## monoclinic Au2Bi2CsRb3 [#6]
mBEEF results
electron band mass: 0.25 m0